Simulation summary

With r²SCAN, we obtain for a neutral Mo-on-vanadium antisite in Al1 Mo1 V6 (Pm-3) (supercell size: 32 atoms) a mean radial displacement of the defect's first coordination shell (positive outward) of 0.015 Å and a displacement d$_{max}$ of the most displaced host atom of 0.034 Å. With PET-MAD-S 1.6 (machine-learned potential), we obtain for As substituting for Ge (site 9 of 11) in SnGe11 (P1) (1 in 33) a ΔE$_{sub}$ of 0.43 eV. Calculations on Si substituting for P in Fe2P2O7 (C2/m) (1 in 6) with r2SCAN+rVV10 (remark: doubtful: the reference from which the result counts may be unsound) yield a ΔE$_{sub}$ of -3.15 eV. With r²SCAN, we obtain for Fe2 K2 O5 Rb4 (Cm) a lattice parameter a of 6.980 Å, a b-axis lattice constant of 11.57 Å and a c-axis lattice parameter of 6.895 Å. With r2SCAN+D4, we obtain for the (10-10) surface of Cs3Rb2AuBi2 (R-3m) (5.5 Å film) a γ$_{surf}$ of 0.27 J/m². With r²SCAN, we obtain for LuVO$_{3}$ perovskite(001) surface (t$_{film}$ = 10.3 Å) a vacuum work function of 3.54 eV. With r2SCAN+rVV10, we obtain for a neutral Fe vacancy (site 1 of 4) in Fe15 Ni1 (Pm-3m) (32-atom supercell, Ni-rich conditions) a defect formation energy of 2.29 eV. Calculations on a neutral Hf vacancy (16-fold site) in Al7 Hf3 Pd2 (C2/m) (supercell size: 36 atoms) with r²SCAN yield a mean radial displacement of the defect's first coordination shell (positive outward) of 0.041 Å and a displacement d$_{max}$ of the most displaced host atom of 0.340 Å. Calculations on a neutral Sn vacancy (site 4 of 4) in SiSn (P3m1) (32-atom cell) with HSE yield a calculated E$_{gap}$ (HOMO-LUMO) of 0.000 eV. Calculations on the (110) surface of NbCr (Pm-3m) (4.3 Å film) with r²SCAN yield an average distance from each atom to its closest neighbor of 2.590 Å, a film thickness measured between the outermost atomic centers of 2.327 Å and a minimum nearest-neighbour distance of 2.590 Å. With GGA-PBEsol, we obtain for the (10-10) surface plane of ScS (scandium monosulphide) (P6$_{3}$/mmc) (t$_{film}$ = 12.3 Å) a vacuum work function of 3.65 eV. Calculations on a two-dimensional crystal of Hf3 S4 Te2 (C2/m) (N = 2 layers) with rVV10 yield a vacuum work function of 5.05 eV.